DFT results

Q: What does DFT-LDA give for a neutral Hf vacancy in HfSSe (P3m1) (27-atom cell)?
A: The theoretical widest gap in the density of states around EF is 0.973 eV and the theoretical energy gap between occupied and unoccupied states is 0.973 eV.

Q: What does DFT (PBEsol) give for neutral sulfur on the mercury site (SHg) in ordered Cd0.5Hg0.5S0.5Se0.5 (Pmm2, orthorhombic) (32-site supercell)?
A: The theoretical widest gap in the density of states around EF is 0.200 eV and the theoretical energy gap between occupied and unoccupied states is 0.029 eV.

Task: estimate the DFT-LDA result for a germanium-on-antimony substitution (GeSb) in AlSb (substitution level 1/16).
Answer: theoretical widest gap in the density of states around EF 1.129 eV and theoretical energy gap between occupied and unoccupied states 0.000 eV
Experiment gives undoped AlSb (sphalerite, F-43m) a band gap of 1.58 eV (300 K, indirect).

Task: estimate the DFT (PBEsol) result for neutral indium on the scandium site (InSc) in ordered Sc0.5In0.5N (I4_1/amd, tetragonal) (32-site supercell).
Answer: theoretical widest gap in the density of states around EF 1.514 eV and theoretical energy gap between occupied and unoccupied states 1.514 eV

Q: What does r2SCAN+D3(BJ) give for Se (P3121)?
A: The theoretical widest gap in the density of states around EF is 0.657 eV and the theoretical energy gap between occupied and unoccupied states is 0.657 eV.
Experiment gives it a band gap of 1.8 eV (grey (trigonal)).

Q: What does HSE06@PBE give for Ge substituting for Pb (site 1 of 4) in Pb6S5Se (P2/m) (1 in 12)?
A: The theoretical widest gap in the density of states around EF is 0.842 eV and the theoretical energy gap between occupied and unoccupied states is 0.842 eV.

Q: What does LAK give for demicheleite-(I) (BiSI) (Pnma)?
A: The theoretical widest gap in the density of states around EF is 2.406 eV and the theoretical energy gap between occupied and unoccupied states is 2.406 eV.
Measurements on it find an optical gap of 1.56 eV (light polarised E parallel to c).

Q: What does DFT (PBEsol) give for a neutral Se vacancy in Mn2SSe (R-3m) (28-atom cell)?
A: The theoretical widest gap in the density of states around EF is 0.475 eV and the theoretical energy gap between occupied and unoccupied states is 0.000 eV.

Task: estimate the HSE06@PBE result for a gallium-on-carbon substitution (GaC) (site 1 of 2) in SnC3O8 (C2, monoclinic) (substitution level 1/6).
Answer: theoretical widest gap in the density of states around EF 2.291 eV, theoretical energy gap between occupied and unoccupied states 1.052 eV, total magnetic moment per cell 1 Bohr magnetons and highest spin magnetic moment among all atomic sites 0.223 Bohr magnetons

Task: estimate the HSEsol result for neutral interstitial nitrogen (N_i) in ordered Sc0.4In0.4Ga0.2N (Cm, monoclinic) (30-site supercell).
Answer: theoretical widest gap in the density of states around EF 1.590 eV, theoretical energy gap between occupied and unoccupied states 1.590 eV, total magnetic moment per cell 1 Bohr magnetons and highest spin magnetic moment among all atomic sites 0.201 Bohr magnetons

Task: estimate the DFT-LDA result for an arsenic-on-phosphorus substitution (AsP) in TlInP2S7 (C2, monoclinic) (substitution level 1/6).
Answer: theoretical widest gap in the density of states around EF 1.597 eV and theoretical energy gap between occupied and unoccupied states 1.597 eV

Task: estimate the r2SCAN meta-GGA result for a sheet of BiSbSeTe2.
Answer: theoretical widest gap in the density of states around EF 0.920 eV and theoretical energy gap between occupied and unoccupied states 0.920 eV